Simulation summary

compound & symmetry & system & method & result \\
\hline
orthorhombic SnS & #71 & - & PBE & magnetization M 0.00 μB per atom \\
rhombohedral La$_2$Al$_3$I$_{12}$Br$_3$ & #167 & - & r²SCAN & average volume per atom 39.6 Å³/atom \\
tetragonal SrCd$_2$Si$_2$ & #139 & compare: mixture & RPBE & volume calculated with the RPBE functional 23.85 Å³/atom; RPBE formation energy -0.176 eV atom⁻¹ \\
Cs2NaSbF6 & P4/nmm & - & r²SCAN+rVV10 & formation energy -2.86 eV atom⁻¹ \\